Calculated properties

Crystal & Space group & Case & Method & Remark & Result \\
\hline
Ta3N5 & Cmcm & interstitial Pd & r2SCAN with HSE06 band edges & a lower state may be missing; a further charge may be stable & highest stable charge state 2 e; minimum stable charge q_min 0.00 e \\
Si0.5Ge0.5(100)-(2×1), with one Cl on each dimer atom & - & etch step (*Ge)SiCl3 + Cl(g) → *Ge• + SiCl4(g) (Cl• breaking the last Si-Ge back bond, from the Si side; once the site has reacted with 2 Cl2), at a site where one Si atom starts bonded to Cl at 2.07, Cl at 2.07, Cl at 2.09, Cl at 2.68, Ge at 2.55 Å, 1.22 nm² cell & rev-vdW-DF2//r2SCAN+rVV10 & not checked against measurements; includes the strain of a crowded layer; one random arrangement of the alloy; without the halogen atom's spin-orbit coupling & adsorption energy of the unreacted molecule (negative = exothermic) -0.52 eV \\
H2* + F* → HF* + H* on HfN (100), mixed Hf–N terminated surface & - & - & RPBE//rev-vdW-DF2 & freeing the products takes more than this barrier; only an estimate, as no saddle converged; a reactant or product has no intact minimum & E_TS − E_IS, with the reactants adsorbed separately as the initial state 1.47 eV \\
Ti-doped Σ9 (114)[1-10] symmetric tilt grain boundary of fcc Rh & - & one solute atom per 1.23 nm² & PBEsol & only its sign in r2SCAN was checked against measurements; the fracture surfaces are metastable & Rice-Wang embrittlement energy per solute atom, signed negative for embrittlers and positive for cohesion enhancers, solute at its lowest-energy site on either fracture surface -0.23 eV \\
otherwise clean GaN(10-10) & - & reaction H2O(g) + H* → OH* + H2(g) (exchange with a surface group; the molecule's H atom bonds to the surface group's H atom, and the rest of the molecule stays on the surface) at a surface Ga atom, 1.32 nm² cell & RPBE//r2SCAN+rVV10 & not checked against measurements & reaction energy from separated reactants to separated products -0.34 eV \\
La2O3 in non-crystalline form & - & reaction La-O + HCl → La-Cl + H-O of one molecule with one La-O bond, at one 2.33 Å bond picked for a low transition state, with the attacked La bonded to 5 O, and the leaving O to 3 La at angles of 104° and 141° to the bond & PBE0-D3(BJ) on r2SCAN+rVV10 geometries & a learned potential made the glass; the molecule falls apart with no barrier; the attacked bond doesn't fully break & computed zone-center band gap of the reacted supercell 5.57 eV \\
α-Al2O3 & R-3c, no. 167 & Mg-N pair (Mg_Al–N_O), in its lowest form at each charge & DD-r2SCAN & the supercell may bias an open shell's anisotropy; not checked against measurements & strain derivative of the formation energy in charge state 0 under tensile biaxial strain in the (001) plane -186 meV/%; strain derivative of the defect formation energy for uniaxial stress along [100] (tensile strain positive), charge state 0, minimum over defect orientations -82 meV/%; strain sensitivity of the defect formation energy under [100] uniaxial tensile stress, signed maximum over orientations (q = 0) -57 meV/% \\
the gas-phase ligand exchange InF3 + SnCl4 → InClF2 + SnCl3F & - & - & PBE0-D3(BJ)//ωB97X-D3(BJ) & not checked against measurements & heat of reaction ΔH at 298 K -28.9 kJ mol⁻¹ \\
monoclinic HfO2 & - & In-Nb pair (In_Hf–Nb_Hf), in its lowest form at each charge & HSE06 & the supercell may bias an open shell's anisotropy; not checked against measurements & sensitivity of the defect formation energy to biaxial tensile strain in the (001) plane, charge state -1, electron chemical potential at the VBM -36 meV/%; strain sensitivity of the charged-state formation energy at the VBM, q = -1, uniaxial tensile stress along [100], signed per unit tensile strain -43 meV/% \\
the reaction Ir(CH3C(O)CHC(CH2)O)(acac)* → Ir(acac)* + CH3C(O)CHC(CH2)O* on Ir(100) & - & acac: acetylacetonate & optB88-vdW//rev-vdW-DF2 & this method puts whole depositions too far uphill & reaction energy with each species adsorbed separately -0.23 eV \\
Zn replacing Hf near the interface of an amorphous HfO2 layer on amorphous In3GaZn2O8 & - & 2.0 Å into the amorphous HfO2 from interface 1, at a site bonded to 8 O & HSE06 & one site in one model; includes a wider rearrangement of the stack; involves a charge at which the stack's own anions bond to each other; not converged with the cell's size; this method missed its lab check & (0/-2) charge transition level above the VBM of amorphous HfO2 1.97 eV; E_C − E_t (0/-2, a-HfO2) 3.58 eV \\
monoclinic (P21/c) ZrO2 with S on 1.56% of the anion sites & - & stress-free, Zr32O63S cell & r2SCAN & not checked against measurements & average high-frequency dielectric constant ε_∞ 4.99 \\
zinc-blende SiC (3C, F-43m) containing 7.6×10²⁰ Cd atoms/cm³ in place of 1.56% of the Si atoms & - & periodic array of neutral dopants, at the undoped r2SCAN lattice, no spin-orbit coupling & LAK on r2SCAN geometries & not checked against measurements & spin magnetic moment per dopant atom 2 μ_B; atom-resolved magnetic moment M(Cd) 0.20 μ_B; magnetic moment μ_NN on the neighbors of Cd 0.69 μ_B \\
an O vacancy with added N near the interface of amorphous Hf0.5Zr0.5O2 on amorphous SiO2 & - & 1.2 Å into the amorphous Hf0.5Zr0.5O2 from interface 1 & HSE06 & one site in one model; the defect moves or rebonds away from this site; this method missed its lab check & isotropic N-14 hyperfine coupling constant of the atom with the largest spin density, charge state +3 10.3 MHz \\
Zr & P63/mmc & Fe migration by the vacancy mechanism, on Zr's site, paired with a vacancy of Zr & PBEsol on r2SCAN geometries & the same calculation in r2SCAN missed its lab check on differences between solutes & Q with thermal equilibrium vacancies 2.84 eV; diffusion activation energy at constant vacancy concentration 0.66 eV \\
the reaction RuCl2(CO)3* + H* → RuCl(CO)3* + HCl* on Al/Ru-terminated RuAl(110) & - & - & rev-vdW-DF2 & this method puts whole depositions too far uphill & reaction energy with each species adsorbed separately 0.89 eV \\